[r²SCAN] KTlZn2(BO3)2 in P-1, no. 2: net magnetic moment μ = 0.00 μ_B/atom
[r²SCAN] Ag3As2O7 in P-42_1m, no. 113: net magnetic moment μ = 0.00 μ_B/atom
[r²SCAN] Zr2TiSi4SbSe in Amm2, no. 38: net magnetic moment μ = 0.00 μ_B/atom
[r²SCAN] LuMn2SiN in Cmcm, no. 63: heat of formation = -0.86 eV/atom
[HSEsol] Ba24In15SbP32 in P1: calculated E_gap = 1.50 eV
[r²SCAN] Mg2CdS3 (1 1 0) surface in Cmc2_1, no. 36: valence band maximum below the vacuum level = 6.72 eV
[r²SCAN+rVV10] Y5Te6 in R-3m, no. 166, non-spin-polarized: mass density = 5.82 g cm⁻³, energy of cohesion = 4.91 eV/atom, electronic density of states at the Fermi level N(EF) = 0.417 per eV per atom
[r²SCAN] Sc2InSe in P6_3/mmc, no. 194: net magnetic moment μ = 0.00 μ_B/atom
[r²SCAN] K2Mg[B6O7(OH)6]2·4H2O in P-1, no. 2: net magnetic moment μ = 0.00 μ_B/atom
[r²SCAN] IrSn4 in P3121, (10-11) surface: workfunction = 4.22 eV
[r²SCAN+rVV10] CsScO2 in P4/nmm: mean atomic volume = 18.9 Å^3/atom
[a search for surface states (r²SCAN+rVV10)] BaMgSbF in P4/nmm, no. 129: calculated energy range of the band gap covered by surface states = 0.26 eV, calculated extension of filled surface states into the gap from the valence band edge = 0.26 eV, calculated extent of unoccupied surface states into the band gap = 0.00 eV
[r²SCAN] CaHg2O2 in C2/m, no. 12: weighted surface energy γ̄ (Wulff shape) = 0.43 J/m^2, Wulff area fraction of the main facet family = 73 %, flatness of the equilibrium crystal shape = 1.08, elongation of the Wulff polyhedron = 3.08, sphericity of the Wulff shape = 0.70, energy of formation of a 5 nm nanocrystal = -1.428 eV/atom
[r²SCAN] Ti2Fe2Os2AlSb in P-4m2, (112) surface, no spin: workfunction = 4.45 eV
[r²SCAN] Sc3Hf2Ni2Cu3Sn5 in C2, no. 5: mean atomic volume = 19.3 Å^3/atom
[LDA] fergusonite YNbO4 in C2/c: shear modulus G = 75 GPa, elastic modulus (E) = 196 GPa
[HSE06] MgZnPN3 in Cc, no. 9: calculated E_gap = 4.64 eV
[r²SCAN+U] FeTi3TaO10 in Fdd2, no. 43: shear modulus G = 59 GPa, elastic modulus (E) = 160 GPa
[HSE06 with spin-orbit coupling where it matters, averaged at 300 K, over all directions] Be2SeS in I-42d: HSE06 mean hole effective mass mh* = 0.71 m_0
[r²SCAN+rVV10] Cs6Ag3Ta2SbTe12 in Fddd, no. 70: bulk modulus B = 15 GPa
[r²SCAN] Hf3WC4 in P63/mmc, (10-11) surface: E_surf = 2.93 J/m^2
[r²SCAN] Mn5FeGe3 in P6_3/mcm, no. 193: mean atomic volume = 13.8 Å^3/atom
[r²SCAN] La8Ni26Br3 in P2/m, no. 10: shear modulus G = 20 GPa, elastic modulus (E) = 54 GPa
[TASK] Mg2Ga2Al4O11 in C2/m, no. 12: calculated TASK lowest direct band gap minus fundamental band gap = 0.07 eV
[r²SCAN] FeNi2Rh in P4/mmm: mass density = 9.65 g cm⁻³, energy above the convex hull of competing phases = -2 meV atom⁻¹, energy of cohesion = 4.99 eV/atom, electronic density of states at the Fermi level N(EF) = 0.42 per eV per atom
[r²SCAN] Mo3Re2C in P4132: mean atomic volume = 13.7 Å^3/atom
[r²SCAN] MgTe2O5 in Pbcn, no. 60: mass density = 5.11 g cm⁻³, energy above the convex hull of competing phases = 10 meV atom⁻¹, energy of cohesion = 4.16 eV/atom
[r²SCAN+rVV10] Cd4ZnBe3S8 in Pc, (001) surface: E_surf = 0.61 J/m^2
[r²SCAN+rVV10] CsNaBa4Ta6O20 in P4mm: mass density = 7.18 g cm⁻³, energy above the convex hull of competing phases = 51 meV atom⁻¹, energy of cohesion = 6.86 eV/atom
[r²SCAN] Li2AcPt3 in P6/mmm, no. 191: mean atomic volume = 17.5 Å^3/atom
[r²SCAN] Tl31Bi(P2O7)8 in Cm, no. 8: mean atomic volume = 17.4 Å^3/atom
[r²SCAN] Sm3IrIn5 in P-62m, no. 189, neutral missing In atom (VIn), at the In-rich extreme: formation enthalpy = 1.77 eV